Fe3Ga [Immm] by PBEsol+SOC -> net magnetization 1.66 μB per atom
FeCoSi [Pnma], at 10 gigapascals by GGA-PBEsol -> net magnetization 0.18 μB per atom
LiRuC$_2$O$_6$ [R$\bar{3}$] by GGA-PBEsol -> net magnetization 0.10 μB per atom
ZrMn6AlIn3Sn2 [P-6m2], spins alternating (10-11) planes by GGA-PBEsol -> net magnetization 0.00 μB per atom
CaWMnP2 [No. 119] by PBEsol+SOC -> net magnetization 0.46 μB per atom
V$_2$FeNi$_3$ [P4/mmm] by LDA+SOC -> net magnetization 0.48 μB per atom
UCo$_5$Si$_3$ [P4/mmm] by GGA-PBEsol (remark: doubtful) -> net magnetization 0.16 μB per atom
ludlockite PbFe$_4$As$_{10}$O$_{22}$, biaxially strained by -1% in the (001) plane by r²SCAN (remark: not the ground state) -> net magnetization 0.54 μB per atom